Computed values

| crystal | space group | system | functional | remark | result | experimental value |
|---|---|---|---|---|---|---|
| POFCl2 | P21/c, No. 14 | - | HSE06+D3(BJ) | - | calculated band gap 6.99 eV | - |
| Ta2MoWS8 | P1, No. 1 | - | DFT-r2SCAN | doubtful: the cells may differ in a second way, such as a distortion that only some of them made, so their differences needn't come from the stated change | density of states within about 0.4 eV of the Fermi level 0.395 states/eV per atom | - |
| Hf2ZnN | R-3m | - | DFT-PBEsol | without LO-TO splitting | highest zone-center phonon frequency 545 cm⁻¹ | - |
| La2Y3LiS8 | P1, No. 1 | - | DFT-HSE06 | - | volume 21.6 Å³ per atom | - |
| Sb2ScAlO6 | R3m, No. 160 | [1-100]–[0001] shear strain: +0.75% | revPBE0 | - | calculated band gap 5.17 eV | - |
| Sc3PtZn3Si2 | P-62m, No. 189 | - | DFT-PBEsol | - | volume 16.4 Å³ per atom | - |
| Pt4NiPd3Si4 | I-42m, No. 121 | - | AM05 | - | density of states within about 0.4 eV of the Fermi level 0.184 states/eV per atom | - |
| Ta2CN | P3m1, No. 156 | (0001) plane strained biaxially by -3%, remaining dimensions unchanged | DFT-r2SCAN | - | lowest optical phonon at the zone centre (negative if imaginary) 73.99 cm⁻¹ | - |
| Nb2AlC | R-3m, No. 166 | - | DFT-PBEsol | - | density of states within about 0.2 eV of the Fermi level 0.538 states/eV per atom; mean Fermi velocity 4.156 10⁵ m/s; Drude plasma energy (mean over directions) 4.486 eV; Drude plasma energy (in the basal plane) 4.541 eV; resistivity times mean free path, ρλ (mean over directions) 12.58 10⁻¹⁶ Ω m²; resistivity times mean free path, ρλ (in the basal plane) 12.29 10⁻¹⁶ Ω m² | - |
| WSi | P4/nmm, No. 129 | - | DFT-PBEsol | - | density of states within about 0.2 eV of the Fermi level 0.235 states/eV per atom; mean Fermi velocity 4.793 10⁵ m/s | - |
| RhGe2 | Pnnm | - | DFT-r2SCAN | - | electron-phonon coupling constant λ 0.542; electrons' mean free path at 300 K 5.502 nm | - |
| BaPd2 | P6/mmm, No. 191 | - | PET-OMat-S (machine-learned potential) | - | formation energy -0.47 eV per atom | - |
| BaZn | Pm-3m, No. 221 | - | DFT-PBEsol | without LO-TO splitting | highest zone-center phonon frequency 105 cm⁻¹ | - |
| BeZn2CdTe4 | P-42m, No. 111 | - | PBEsol+U | - | hole mass (harmonic mean over directions) 0.228 m_e | - |
| CuGaW2O6 | R3, No. 146 | -0.8% equibiaxial strain in (0001) | r2SCAN+SOC | - | calculated band gap 0.00 eV | - |
| Cs2CaCd2Te4 | C2/m, No. 12 | - | WC | - | calculated band gap 1.49 eV | - |
| LiCd2AlSe4 | I-42m, No. 121 | - | MN15 | - | calculated smallest direct gap 3.819 eV | - |
| Ru2NiAl3 | P4/mmm, No. 123 | - | PET-OMat-S (machine-learned potential) | - | formation energy -0.67 eV per atom | - |
| HfIr | P4/mmm, No. 123 | - | MS2 | - | formation energy -0.85 eV per atom | HfIr (phase not stated): formation enthalpy -196.1 kJ/mol, or -1.016 eV/atom (crystal structure not reported) |
| AgInSnTe3Se | P1, No. 1 | - | MACE-MPA-0+D3(BJ) (machine-learned potential) | - | bulk modulus 30 GPa | - |
| TaTi2CN2 | Cm, No. 8 | - | DFT-PBEsol | - | bulk modulus 282 GPa | - |
| ZrHfCN | I-4m2 | - | mBEEF | - | density of states within about 0.2 eV of the Fermi level 0.214 states/eV per atom | - |
| InAlO3 | C2/m, No. 12 | - | r2SCAN+D3(BJ) | - | mean electron effective mass 0.30 electron masses | - |
| Cd2Al2Se3Te2 | P-3m1, No. 164 | - | SCAN | doubtful: it includes the strain energy of another functional's geometry | formation energy -0.64 eV per atom | - |